Computed values

HSE06 predicts that Cs4Mn2PdF12 [I41/amd] has a maximum absolute local magnetic moment on Mn (atomic-sphere integration) of 3.24 μ_B.
HSE06 gives CsKCuBr4 [P21/m] a maximum absolute local magnetic moment on Cu (atomic-sphere integration) of 0.60 μ_B.
HSE06 gives C3H3MnNaO6 [P213] a maximum absolute local magnetic moment on Mn (atomic-sphere integration) of 4.31 μ_B.
HSE06 predicts that monoclinic MgV3I8 [C2/m] has a maximum absolute local magnetic moment on V (atomic-sphere integration) of 2.70 μ_B.